Calculated properties

Ca3La4Si4S5 in R-3m, #166
functional: DFT-r2SCAN
formation enthalpy: -1.82 eV/atom

K11In(PO4)4 in P1, #1
functional: r2SCAN+rVV10
magnetization M: 0.00 μB per atom

Pb3Sn in P63/m
functional: isotropic Eliashberg theory in r2SCAN
isotropic Migdal–Eliashberg critical temperature: 7.4 K

Ta3Co2Ni4Zn3 in P-3m1
functional: Meep, on r2SCAN
wire-grid polarizer extinction ratio at 365 nm: 41.7 dB
wire-grid polarizer transmittance at 365 nm: 62 %

S in R-3, (10-11) surface
functional: r2SCAN+rVV10
ionization potential: 5.91 eV

TiNb2As2Te2 in P-3m1, #164
functional: r2SCAN+rVV10
remark: the magnetic order is undecided
magnetization M: 0.12 μB per atom

Li6Hf2Zr5TiNi8In6Pb2 in Cm, #8
functional: DFT-r2SCAN
remark: without scattering by electrons
isotropic average of the lattice thermal conductivity tensor at 300 K without isotopic disorder (phonon Boltzmann equation, r2SCAN meta-GGA): 0.84 W/(m·K)

KCd4ScTe6 in P-3m1
functional: DFT-r2SCAN
computed E_gap: 1.31 eV

Zr5BrCl3 in P3m1, #156
functional: DFT-r2SCAN
V/N: 23.9 Å³ per atom

V2Mn5Co2Al3(110) in Immm, #71
functional: DFT-r2SCAN
WF: 4.09 eV

germanium dioxide in Pa-3, #205
functional: DFT-r2SCAN
compression modulus: 281 GPa
measured: GeO2 (rutile, P42/mnm): bulk modulus 257.6 GPa (ultrasonics)

Cu7Co6ScO14 in R-3, #148
functional: r2SCAN+U
magnetization M: 0.00 μB per atom

MnTe5 in Cmmm, #65
functional: r2SCAN+rVV10
magnetization M: 0.00 μB per atom

ZnInOF3 in Amm2, #38
functional: r2SCAN+rVV10
smallest principal effective mass of holes: 3.24 m0
largest principal effective mass of holes: 11.42 m0
depth of the highest opposite-spin valence state below the valence band maximum: 0.00 eV
VB1–VB2 splitting at the VBM: 0.68 eV

strontium zinc oxide(101) in Pnma, #62
functional: r2SCAN+rVV10
ionization potential: 4.28 eV

4H-germanium
functional: DFT-r2SCAN
density ρ: 5.27 g/cm3
energy above the lowest-energy combination of other phases: 7 meV per atom
E_coh: 3.87 eV/atom
measured: Ge (diamond cubic, Fd-3m): density 5.323 g/cm³ (293 K); Ge (diamond structure, Fd-3m): cohesive energy 372 kJ/mol